| crystal | symmetry | method | calculated energy band gap [eV] |
|---|---|---|---|
| Al6Cu5 | Immm, orthorhombic | DFT (PBEsol) | 0.00 |